1. ordered Ge0.5Si0.5C (P-4m2), -0.75% biaxial strain in the (001) plane: GFN1-xTB (tight binding) mh* (harmonic average over directions) 0.661 m0, strain energy per atom 1.360 meV/atom, avg. in-plane stress (+ = tension) -2.470 GPa
2. fluorite MgF2 (Fm-3m): revPBE lowest zone-center optical phonon frequency (negative if imaginary) 210.9 cm⁻¹
3. anatase-type tin dioxide, at 9 GPa: LDA (remark: doubtful) mh* (harmonic average over directions) 2.829 m0
4. hexagonal-diamond germanium: LDA B0 74 GPa [observed: Ge (diamond, Fd-3m): bulk modulus = 75 GPa (300 K)]